First-principles data

PBEsol on HSE06 geometries run on α-Al₂O₃ (space group No. 167), aluminum vacancy defect next to a carbon-for-aluminum substitution, charge 0, spin 1, about C1 symmetry, nucleus: Al with 6 O at 1.81 to 2.05 Å, 4.23 Å from the atom with the most spin (remark: the ground state is unsure; the isotropic part lacks core polarization) finished: ²⁷Al Fermi contact coupling A_iso = -7.79 MHz, ²⁷Al anisotropic hyperfine constant b (A∥ = a + 2b) = 0.20 MHz
r2SCAN on HSE06 geometries run on 2H-AlN, nitrogen–aluminum divacancy, charge -1, spin 1/2, about Cs symmetry, nucleus: Al with 4 N at 1.88 to 1.90 Å, 3.02 Å from the atom with the most spin, mean of 2 alike (remark: the isotropic part lacks core polarization) finished: ²⁷Al Fermi contact coupling A_iso = 6.42 MHz, ²⁷Al anisotropic hyperfine constant b (A∥ = a + 2b) = 0.50 MHz